| crystal | system | theory | remark | energy of absorption per B atom from BH3 gas with release of 3/2 H2 gas (negative if exothermic) [eV] | energy referenced to boron adsorbed on the surface [eV] |
|---|---|---|---|---|---|
| subsurface interstitial B under the Ru(10-11) surface | 1.5 B atoms/nm², most stable site 2.15 to 4.3 Å deep | BEEF-vdW on rescaled rev-vdW-DF2 geometries | the same calculation in rev-vdW-DF2 missed its lab check on pure metals | -0.13 | 1.82 |